Computed values

Within LAK, tetragonal TaMo$_3$ (P4/mmm, tetragonal) (using the WMo$_3$ cell parameters) (remark: doubtful) is found to have a density of states within about 0.2 eV of the Fermi energy of 0.457 states/eV per atom.
Within r2SCAN, hexagonal lutecium (P6$_3$/mmc, hexagonal) (uniaxial strain ε = -2% along [0001]) is found to have a density of states within about 0.2 eV of the Fermi energy of 1.563 states/eV per atom, an average electron speed at the Fermi level of 3.279 10⁵ m/s, a free-carrier plasma energy averaged over all directions of 4.260 eV, a bare in-plane plasma frequency ω$_p$,ab of 3.572 eV, a ħω_p,c of 5.377 eV and a direction-averaged ρλ of 9.934 10⁻¹⁶ Ω m².
Within MS2, rocksalt lanthanum monophosphide (remark: doubtful) is found to have a density of states within about 0.2 eV of the Fermi energy of 0.048 states/eV per atom.
tetragonal MoIrCo$_2$ (P4/mmm, tetragonal) (using the TaIrCo$_2$ cell parameters) was studied in PBE, where its density of states within about 0.2 eV of the Fermi energy equals 0.889 states/eV per atom, its average electron speed at the Fermi level equals 2.786 10⁵ m/s, its spin polarization near E$_F$ equals 3.66 % and its highest spin magnetic moment among all atomic sites equals 0.571 μ_B.
tetragonal Ta$_2$CuAl (P4/mmm, tetragonal) was studied in PBE, where its density of states within about 0.2 eV of the Fermi energy equals 0.764 states/eV per atom and its average electron speed at the Fermi level equals 3.490 10⁵ m/s.
Within r2SCAN, C15 HfZn2 (Fd-3m) is found to have a density of states within about 0.2 eV of the Fermi energy of 1.051 states/eV per atom.
TiAgAl2 (P-6m2) was studied in r2SCAN, where its density of states within about 0.2 eV of the Fermi energy equals 0.446 states/eV per atom, its average electron speed at the Fermi level equals 3.981 10⁵ m/s, its G$_H$ equals 66.76 GPa, its polycrystalline Young's modulus (Hill) equals 167.6 GPa, its elastic stiffness coefficient c$_{11}$ equals 190.1 GPa and its elastic stiffness coefficient c$_{12}$ equals 73.41 GPa.
Within PBEsol, hcp Hf (P63/mmc) (+4.5% shear strain between [0001] and [11-20]) is found to have a density of states within about 0.2 eV of the Fermi energy of 0.821 states/eV per atom, an average electron speed at the Fermi level of 3.585 10⁵ m/s, a free-carrier plasma energy averaged over all directions of 4.194 eV, a direction-averaged ρλ of 13.40 10⁻¹⁶ Ω m², an E$_{strained}$ − E$_{unstrained}$ of 6.536 meV atom⁻¹ and a shear component of the stress tensor of 2.179 GPa.